Calculated properties

NdOsSi [Pnma]
functional: DFT-r2SCAN
density: 10.62 g cm⁻³
energy above the lowest-energy combination of other phases: 92 meV/atom
total DOS at the Fermi energy: 0.72 per eV per atom

polycrystal of Cu + 0.155% In with 80 nm grains separated by Σ5(310) boundaries
functional: DFT-PBE
E_seg: -0.940 eV